| compound | space group | system | method | theoretical smallest direct gap [eV] |
|---|---|---|---|---|
| hafnium(IV) silicate | No. 216 | +2.4% uniaxial strain along [110], other dimensions held | evGW0@r²SCAN | 7.377 |